Computed values

At the PW91 level, the (110) surface of WGeSi (I4mm) (4.6 Å film) (remark: doubtful: it includes the strain energy of another functional's geometry) shows a surface formation energy of 1.78 J m-2.
According to PBEsol, an oxygen-for-nitrogen substitution in δ′-dititanium nitride (1 out of 10) has an a-axis length of 4.108 angstrom, a cell parameter along the c axis of 8.755 angstrom, a mean dopant–neighbour distance over the 6 closest atoms of 2.067 angstrom and a relative change in mean atomic volume of -0.182 %.
At the PBE level, the MgAgAs-type LuNiSb (110) surface (6.6 Å thin film) (remark: doubtful: it includes the strain energy of another functional's geometry) shows a surface formation energy of 1.30 J m-2.
At the vdW-DF level, the ordered SnS0.5Se0.5 (100) surface (No. 31) (4.1 Å thin film) shows a VBM depth below vacuum of 4.95 eV.